orthorhombic Cr2TeSe2 in Immm, #71 by r²SCAN => colour CIELAB (L*) 67, colour CIELAB (a*) 2, colour CIELAB (b*) -6, colour CIELAB (C*) 7